Simulation summary

Calculations on the reaction O-Ta(OEt)4* + H2O → O-Ta(OH)(OEt)3* + EtOH (co-reactant's ligand exchange; following O-H* + Ta(OEt)5 → O-Ta(OEt)4* + EtOH; the grafted Ta is bonded to one O and one OH of the surface) on OH-terminated α-cristobalite SiO2(101) with 4.9 OH nm⁻² as single silanols (periodic cell with a 1.63 nm² cross section) with r2SCAN+rVV10 (remark: not checked against measurements) yield an E_ads before reaction (negative = bound) of -0.90 eV, a ΔE from infinitely separated reactants to infinitely separated products of 0.67 eV, a ΔE from infinitely separated reactants to infinitely separated products for the best of the sites tested of 0.09 eV, a pre-desorption reaction energy E_rxn (vs. separated reactants) of -0.61 eV and a ΔE for desorption of the volatile product of 1.28 eV.